r2SCAN predicts that VNiSb [Pnma] has a net magnetization of 0.00 μB/atom.